Calculated properties

Formula & Space group & observed & Theory & Result \\
\hline
cubic K3Sb & Fm-3m & band gap = 1.4 eV (cubic, p-type photocathode) & DFT-LDA & calculated smallest direct gap 1.010 eV \\
NaCl-type BaTe & - & - & B3PW91 & calculated band gap 2.55 eV \\